DFT results

formula, symmetry, system, method, remark, result, experimental value
rhombohedral ordered Hg0.4Zn0.6S0.4Te0.6, R3m, +0.5% (10-10) biaxial strain, HSE, -, average volume per atom 27.8 Å^3/atom, -
rhombohedral LiNbTeO6, R3, -, GGA-PBEsol, -, E_f -1.94 eV per atom, -
rhombohedral In2BiTe, R-3m, -, HSE, without LO-TO splitting, highest-frequency Γ mode without LO–TO splitting 113 1/cm, -
SrGa2Bi, P4/mmm, -, LAK, doubtful, Fermi velocity averaged over the Fermi surface 6.404 10⁵ m/s, -
chalcopyrite ZnGeAs2, I-42d, -, GGA-PBEsol, -, E_f -0.13 eV per atom, "formation enthalpy = -73.2 kJ/mol, or -0.19 eV/atom"
rhombohedral CuSn2Sb, R3m, -, HSE, -, average volume per atom 24.4 Å^3/atom, -
tetragonal Mg2LaNbO6, I4/m, -, HSE, doubtful, hole effective mass mh* harmonically averaged over directions 1.306 m_0, -
cubic Pb2AlTaO6, Fm-3m, under an applied pressure of 4.5 GPa, GAM, -, frequency of the lowest Γ-point optical mode (negative values denote imaginary frequencies) 47.50 1/cm, -